Calculated properties

Eu3Al2P4 [C2/c]; r2SCAN; 5d-projected local density of states at the Fermi level per eV per europium atom 0.048; 4f-projected local density of states at the Fermi level per eV per europium atom 0.13; 3p-projected local density of states at the Fermi level per eV per aluminum atom 0.008; 3p-projected local density of states at the Fermi level per eV per phosphorus atom 0.012
Li3Y2NpTe6 [C2/m]; r2SCAN+rVV10; electron effective mass at 2° from the a axis 0.32 m_0; electron m* (∥ b) 0.40 m_0; electron mass 2° off the ab-plane normal 0.49 m_0